triclinic Mg₃V₄(PO₄)₆ in P-1; HSE06 hybrid DFT; magnitude of the largest V magnetic moment within atomic spheres: 1.51 Bohr magnetons
monoclinic C₁₀H₁₀K₂O₈S₂ in P2₁/c; r2SCAN+rVV10; E_f: -0.73 eV per atom
Y2AlSn in P21/m; r2SCAN meta-GGA; reflectance at a wavelength of 450 nm: 40 %; reflectance at a wavelength of 550 nm: 43 %; reflectance at a wavelength of 633 nm: 42 %; reflectance at a wavelength of 650 nm: 42 %
hexagonal HoCuIn in P-62m; r2SCAN meta-GGA; hyperbolic bandwidth: 0.00 eV; mean imaginary part of the interband dielectric function from 800 to 2500 nm: 34
Ca3Pd7Cu2 in R-3m; r2SCAN meta-GGA; L* (CIELAB colour): 82; a*: 0.00; b* (CIELAB color): 7; CIELAB chroma C*: 7
monoclinic K₂NaYBr₆ in P2₁/c; r2SCAN+rVV10; calculated direct band gap: 4.98 eV
Sc4Ni3Ru in P4/mmm; r2SCAN meta-GGA; imaginary part of the interband dielectric function at 0.5 eV: 62; imaginary part of the interband dielectric function at 0.75 eV: 45; imaginary part of the interband dielectric function at 1 eV: 26; imaginary part of the interband dielectric function at 1.25 eV: 13; imaginary part of the interband dielectric function at 1.5 eV: 11; imaginary part of the interband dielectric function at 2 eV: 8.7
LiNiAcF6 in P312; r2SCAN+U; N_V (300 K): 1.4e+21 per cm³; separation of the two highest valence bands in the VBM spin channel: 0.00 eV; absolute energy difference between the majority- and minority-spin VBMs: 0.15 eV